First-principles data

The band of the N-C stretch of CH2 bonded to C and N (mixed with the N-C stretch of CH3 bonded to N; skeletal bend at Hf bonded to three N and O; one mode per cell) at the reacting site after the step O-H* + Hf(NEtMe)4 → O-Hf(NEtMe)3* + HNEtMe on Si(100)-(2×1), with one OH and one H on each dimer, and every OH on the same side of the row (1.2 nm² cell) was studied in rev-vdW-DF2 (remark: the product may have lower forms), where its mean internuclear distance r of the bonds taking part in the stretch equals 1.476 angstrom.

Within r²SCAN, an O atom (bonded to 2 In and 1 Ga; to 4 In without the defect; 2.30 Å from the defect) at an O vacancy holding one H (charge -1; as H on metal; the missing O was bonded to 4 In; nearest metals Ga at 1.6 Å, In at 2.2 Å, In at 2.3 Å, In at 2.6 Å and In at 3.7 Å) in amorphous oxide of In and Ga in the atomic ratio 3:1 (remark: not checked against measurements; a learned potential made the glass; it may ionize in a larger cell; metals trap two of the electrons, and in HSE06 such forms are almost never as stable as charge +1; without the cell's charged background, about 0.2 eV higher per unit of positive charge; with the core hole its sign may differ) is found to have an initial-state O 1s core-level binding energy shift relative to the O average in the defect-free film of -0.29 eV and an initial-state O 1s core-level shift (CLS) from the same atom's binding energy in the pristine structure of -0.14 eV.

Within PBEsol on HSE06 geometries, the Ti<sub>Hf</sub> defect in monoclinic HfO<sub>2</sub> (P2<sub>1</sub>/c) (charge +1, spin 1/2, about C1 symmetry, nucleus: Hf with 7 O at 2.03 to 2.23 Å, 2.23 Å from the atom with the most spin) is found to have a spin density integrated over the atom's Voronoi cell of -0.009 electrons.

the gas-phase dissociative electron attachment e⁻ + Ti(MeCp)I3 → TiI3⁻ + MeCp was studied in r2SCAN-D4//ωB97X-D3(BJ) (remark: not checked against measurements), where its E<sub>th</sub> (thermochemical, 0 K) equals 0.95 eV.

Pd5/Ta(110) (without surface reaction) was studied in RPBE (remark: the same calculation in r2SCAN+rVV10 missed its lab check), where its energy of the heaped or upright form less the flat-lying form equals 2.54 eV.

An O atom (neighbours Ga at 1.88 Å (which has 5 O), Zn at 2.00 Å (5 O), In at 2.10 Å (5 O), In at 2.17 Å (5 O)) in InGaZnO<sub>4</sub> in the amorphous state (melt-quench model no. 1, without defects, 1 eV smearing, energy calibration from the experimental ZnO peak position) was studied in r2SCAN with half a core hole (remark: such values missed their lab check; a learned potential made the glass), where its photon energy at which the O K-edge absorption cross section first reaches 0.25 Mb equals 532.40 eV, its E<sub>centroid</sub> (O K-edge XAS, 528–548 eV) equals 539.30 eV, its O K-edge NEXAFS peak position (1st of 2) equals 533.6 eV and its position of the 2nd of 2 oxygen K-edge absorption peaks equals 538.9 eV.

Within transition-state theory on r2SCAN+rVV10, the reaction Hf(NMe2)4 → C8H23HfN4* + H* (by C-H scission; Hf(NMe2)4 = tetrakis(dimethylamido)hafnium) at a full inhibitor layer of hexafluoroacetylacetone (enol) (bound by Hhfac → C5HO2F6* + ½ H2; 2.0 per nm²), less one molecule per cell, on bare W(110) surface (surface cell area 1.48 nm², p = 10 Pa) (remark: not checked against measurements; with estimated vibrations) is found to have a log10 of the net turnover frequency in s⁻¹ at 150 °C, neglecting competing reactions of 4.1, a log10 of the net turnover frequency in s⁻¹ at 250 °C, neglecting competing reactions of 4.0 and a log10 of the net turnover frequency in s⁻¹ at 350 °C, neglecting competing reactions of 3.2.

Within RPBE//rev-vdW-DF2, tetragonal Ni<sub>12</sub>P<sub>5</sub> (remark: not checked against measurements; has imaginary modes) is found to have a ΔH<sub>f</sub>(298 K) from Ni(s) and P(s, black), harmonic approximation of -0.461 eV per atom.

Within RPBE//r2SCAN+rVV10, the removal of one surface atom as CuI(g) on initially unpassivated copper (100) surface with iodine adsorbed to an areal density of 1.0 atoms/nm² (periodic surface cell, 1.01 nm² in area) (remark: not checked against measurements; an upper bound) is found to have a lowest removal energy found among the sites, with any ligands supplied by the surface of 3.01 eV.

One H2 molecule in GeS<sub>2</sub> in the amorphous state (guest in the most stable position of one cell, its centre 3.29 Å from the nearest atom of the empty glass, nearest guest–host pair H–S at 3.15 Å) was studied in PBE0-D3(BJ) on r2SCAN+rVV10 geometries (remark: not checked against measurements; a learned potential made the glass), where its ΔE<sub>sol</sub> (free gas → dissolved state, negative if exothermic) equals -0.15 eV.

a cluster of 2 Ta atoms on the bare InP(110) surface (lowest-energy configuration found, surface reaction allowed) was studied in HSE06+D3(BJ)//r2SCAN+rVV10 (remark: the same calculation in r2SCAN+rVV10 missed its lab check; an atom lies within the surface; it reacts with the surface, and a lower structure may well be missing), where its cluster binding energy per atom vs. separated adatoms on the surface (positive = bound) equals 0.75 eV and its cluster binding energy per atom with respect to atoms in vacuum (> 0 if bound) equals 6.57 eV.

[Ni(C<sub>2</sub>H<sub>3</sub>N<sub>3</sub>)(H<sub>2</sub>O)<sub>5</sub>]2+ in water (octahedral, triplet, ligand bound by 1 ring N, protonated at ring N; ligand, in any protonation state: 1,2,3-triazole) was studied in ωB97M-V/SMD//B3LYP-D4 with no outer waters (remark: a structure keeps a stray imaginary mode), where its partial charge on Ni from IAO population analysis equals 1.39 e, its intrinsic atomic orbital charge on the 1,2,3-triazole ligand equals 0.16 e, its mean IAO fragment charge per aquo ligand equals 0.09 e, its q<sub>IAO</sub>(most positive H) equals 0.435 e and its electron spin population at the nickel centre equals 1.77.

Within r²SCAN, a Ga atom (neighbours O at 1.81, 1.83 and 1.90 Å; H at 1.59 Å; nearest metal Ga at 3.07 Å; 1.59 Å from the defect) at interstitial H (charge -1; as H on metal; nearest metals Ga at 1.6 Å, In at 2.2 Å, Ga at 3.0 Å, Zn at 3.0 Å and Ga at 3.3 Å) in amorphous In-Ga-Zn oxide (In:Ga:Zn = 2:3:1) (remark: not checked against measurements; a learned potential made the glass; usually not the lowest form at this charge; includes a lasting rearrangement of the glass; without the cell's charged background, about 0.2 eV higher per unit of positive charge; with the core hole its sign may differ) is found to have an initial-state Ga 1s core-level binding energy shift relative to the Ga average in the defect-free film of -0.10 eV and an initial-state Ga 1s core-level shift (CLS) from the same atom's binding energy in the pristine structure of 0.07 eV.

the reaction CO* → C* + O* on Si-terminated hexagonal MoSi2(10-11) was studied in rev-vdW-DF2 (remark: this method missed its lab check), where its E<sub>a</sub> from the adsorbed reactant equals 1.09 eV and its energy of the activated complex relative to the reactant in the gas phase equals -0.30 eV.

Si→Al substitution (Si in place of Al) at the Σ3 (111)[1-10] symmetric tilt GB in CsCl-structure RhAl (one impurity atom per 0.61 nm²) was studied in RPBE (remark: not checked against measurements; the fracture surfaces are metastable), where its change in ideal work of separation per segregant atom, Rice-Wang thermodynamic model, segregant at its most favourable site on either fracture surface (negative if embrittling) equals -0.56 eV.

Within PBEsol ΔSCF on r2SCAN+rVV10 geometries, a C atom (bonded to 2 O and C) of intact adsorbed EtCOOH on pristine Ir(111) (0.98 nm⁻² coverage) (remark: its lab check passed, but had no case like this) is found to have a binding energy of the C 1s photoemission line (zero at the Fermi level, calibrated using one measured line) of 287.50 eV.